Computed values

We ran evGW0 on NaTiON (#59) and found that its calculated Eg is 1.88 eV.